DFT results

## hexagonal Ta4AuSiC2(11-20) surface (P-6m2, no. 187), 7.9-Å-thick slab
SOGGA results
electronic density of states near the Fermi level (within about 0.2 eV): 0.480 states/eV per atom

## Fe2C (Pbcm), (010) surface, 9.7 Å film
DFT-r2SCAN results
electronic density of states near the Fermi level (within about 0.2 eV): 0.534 states/eV per atom
DOS spin polarization near EF: -30.72 %
largest atomic spin magnetic moment: 3.053 μ_B

## L12 MgPt3(111) surface, 6.8-Å-thick slab
DFT-r2SCAN results
electronic density of states near the Fermi level (within about 0.2 eV): 0.991 states/eV per atom

## hexagonal Hf6CuTe2(10-10) surface (P-62m, no. 189), 13.0-Å-thick slab
DFT-HSE06 results
electronic density of states near the Fermi level (within about 0.2 eV): 0.739 states/eV per atom

## trigonal Y2ZrZn3(10-10) surface (P-3m1, no. 164), 4.2-Å-thick slab
r²SCAN+SOC results
electronic density of states near the Fermi level (within about 0.2 eV): 1.126 states/eV per atom

## tetragonal Ti4Fe (I4/m, no. 87)
MS-PBEl results
electronic density of states near the Fermi level (within about 0.2 eV): 1.228 states/eV per atom

## Ti2STe3 (Pm), sheet, 2 layers
r²SCAN+rVV10 results
electronic density of states near the Fermi level (within about 0.2 eV): 0.332 states/eV per atom

## hexagonal Sc3PdAl3Si2 (P-62m, no. 189)
r²SCAN+D3(BJ) results
electronic density of states near the Fermi level (within about 0.2 eV): 0.371 states/eV per atom

## FeCoPt4Ni4 (P4mm), (110) surface, 5.6 Å film
HISS results
remark: doubtful: the cells may be in different spin or electronic states, so their differences needn't come from the stated change
electronic density of states near the Fermi level (within about 0.2 eV): 0.283 states/eV per atom
DOS spin polarization near EF: -34.55 %
largest atomic spin magnetic moment: 3.467 μ_B

## tetragonal RhCo2Ni(100) surface (I4/mmm, no. 139), 5.4-Å-thick slab
vdW-DF2 results
electronic density of states near the Fermi level (within about 0.2 eV): 1.626 states/eV per atom
DOS spin polarization near EF: -59.63 %
largest atomic spin magnetic moment: 1.895 μ_B

## orthorhombic SrMg2Ag(001) surface (Cmcm, no. 63), 8.4-Å-thick slab
DFT-HSE06 results
electronic density of states near the Fermi level (within about 0.2 eV): 0.410 states/eV per atom

## Fe2CoNi3 (Cmmm), (010) surface, 5.2 Å film
WC results
electronic density of states near the Fermi level (within about 0.2 eV): 1.006 states/eV per atom
largest atomic spin magnetic moment: 3.122 μ_B

## Pu2Ni2In (P4/mbm)
PBEsol+SOC results
remark: not the ground state
electronic density of states near the Fermi level (within about 0.2 eV): 2.675 states/eV per atom
largest atomic spin magnetic moment: 4.510 μ_B
magnitude of the largest atomic orbital magnetic moment: 2.622 μ_B

## orthorhombic Sr3Pd2As3(010) surface (Cmcm, no. 63), 11.2-Å-thick slab
MS1 results
electronic density of states near the Fermi level (within about 0.2 eV): 0.490 states/eV per atom

## orthorhombic SrPd2Al (Pmmn, no. 59)
DFT (LDA) results
electronic density of states near the Fermi level (within about 0.2 eV): 0.342 states/eV per atom

## hexagonal MgPdGa(10-10) surface (P-62m, no. 189), 8.5-Å-thick slab
DFT-r2SCAN results
electronic density of states near the Fermi level (within about 0.2 eV): 0.363 states/eV per atom